{"compound": "TiWP", "space_group": "No. 189", "method": "r²SCAN", "volume per atom [Å^3/atom]": 14.3}
{"compound": "TiWIr6", "space_group": "No. 187", "method": "r²SCAN", "volume per atom [Å^3/atom]": 14.3}
{"compound": "Mn6O7F5", "space_group": "No. 38", "method": "r2SCAN+U", "volume per atom [Å^3/atom]": 10.6}
{"compound": "Ag2In8Sn", "space_group": "No. 2", "method": "r²SCAN", "volume per atom [Å^3/atom]": 25.1}
{"compound": "Y2Rh2Ir3B4", "space_group": "No. 69", "method": "r²SCAN", "volume per atom [Å^3/atom]": 13.6}
{"compound": "Ti6RhSn2", "space_group": "No. 189", "method": "r²SCAN", "volume per atom [Å^3/atom]": 17.9}
{"compound": "K5Bi2F12", "space_group": "No. 12", "method": "r²SCAN", "volume per atom [Å^3/atom]": 18.0}
{"compound": "Ag2CuCoF6", "space_group": "No. 14", "method": "r2SCAN+U", "volume per atom [Å^3/atom]": 12.4}
{"compound": "UBrCl4", "space_group": "No. 2", "method": "r2SCAN+rVV10", "volume per atom [Å^3/atom]": 30.6}
{"compound": "SrPdZrS3", "space_group": "P21/m", "method": "r²SCAN", "volume per atom [Å^3/atom]": 21.1}
{"compound": "La8Sn5Te", "space_group": "No. 82", "method": "r²SCAN", "volume per atom [Å^3/atom]": 33.8}
{"compound": "ZnNi2SbO6", "space_group": "No. 146", "method": "r2SCAN+U", "volume per atom [Å^3/atom]": 10.4}
{"compound": "K8Bi2Po", "space_group": "Immm", "method": "r2SCAN+rVV10", "volume per atom [Å^3/atom]": 41.3}
{"compound": "Sc6C2NS3", "space_group": "No. 12", "method": "r²SCAN", "volume per atom [Å^3/atom]": 14.9}
{"compound": "La6ZnIn", "space_group": "No. 139", "method": "r²SCAN", "volume per atom [Å^3/atom]": 34.1}
{"compound": "Sc6MnPt5", "space_group": "No. 71", "method": "r²SCAN", "volume per atom [Å^3/atom]": 18.0}
{"compound": "CaLaZnIn", "space_group": "F-43m", "method": "r²SCAN", "volume per atom [Å^3/atom]": 27.9}
{"compound": "YScRhCu", "space_group": "No. 216", "method": "r²SCAN", "volume per atom [Å^3/atom]": 18.6}
{"compound": "Ag3Zn2Al", "space_group": "No. 123", "method": "r²SCAN", "volume per atom [Å^3/atom]": 15.7}
{"compound": "CaAu3Al7", "space_group": "R-3c", "method": "r²SCAN", "volume per atom [Å^3/atom]": 18.1}
{"compound": "Ni13Ga5", "space_group": "No. 12", "method": "r²SCAN", "volume per atom [Å^3/atom]": 11.2}
{"compound": "La3Ni2Rh7", "space_group": "No. 166", "method": "r²SCAN", "volume per atom [Å^3/atom]": 17.4}
{"compound": "Y2SbTe", "space_group": "No. 160", "method": "r2SCAN+rVV10", "volume per atom [Å^3/atom]": 29.7}
{"compound": "KPb2LaSe4", "space_group": "No. 10", "method": "r2SCAN+rVV10", "volume per atom [Å^3/atom]": 29.9}
{"compound": "ZnInGa6", "space_group": "No. 25", "method": "r²SCAN", "volume per atom [Å^3/atom]": 20.8}
{"compound": "LaHfIr2Al", "space_group": "No. 119", "method": "r²SCAN", "volume per atom [Å^3/atom]": 20.6}
{"compound": "La2Ag5Ga3", "space_group": "Ibam", "method": "r²SCAN", "volume per atom [Å^3/atom]": 21.5}
{"compound": "V3C", "space_group": "No. 63", "method": "r²SCAN", "volume per atom [Å^3/atom]": 10.7}
{"compound": "Mg8Ni2In", "space_group": "No. 12", "method": "r²SCAN", "volume per atom [Å^3/atom]": 20.1}
{"compound": "TiNiPdAl", "space_group": "No. 216", "method": "r²SCAN", "volume per atom [Å^3/atom]": 13.8}
{"compound": "FeRh3Pt12", "space_group": "No. 123", "method": "r²SCAN", "volume per atom [Å^3/atom]": 14.9}
{"compound": "Ba4Ga4Al", "space_group": "No. 86", "method": "r²SCAN", "volume per atom [Å^3/atom]": 34.1}